Calculated properties

Calculations on an O vacancy with added H near the interface of amorphous SiO2 on amorphous InGaZnO4 (model 2) (0.4 Å into the amorphous SiO2 from interface 1) with r²SCAN (remark: one site in one model; includes a wider rearrangement of the stack; the passivant doesn't stay bonded at the defect; an unsure charge correction; its depth differs with its charge; not checked against measurements) yield a ΔE of the passivation reaction with H2 molecules as reference, E_F = midgap of a-InGaZnO4 (ΔE < 0 exothermic) of -2.13 eV. With HSE06, we obtain for near-interfacial V_O defect with one H atom added, a-HfO2 on a-In3GaZn2O8 (depth in a-HfO2 = 2.0 Å, relative to interface 1) (remark: one site in one model; a lower structure may be missing; the passivant doesn't stay bonded at the defect; its depth differs with its charge; not checked against measurements) a ΔE of the passivation reaction with H2 molecules as reference, E_F = midgap of a-In3GaZn2O8 (ΔE < 0 exothermic) of -1.45 eV. Calculations on an O dangling bond (backed by one Si) with added H near the interface of SiO2 on Si(001) (model 4) (depth in a-SiO2 = 7.4 Å, relative to interface 1) with r²SCAN (remark: one site in one model; a lower structure may be missing; the same calculation in HSE06 missed its lab check) yield a ΔE_pass (molecular H2 reference, E_F at Si midgap, negative if exothermic) of -2.50 eV.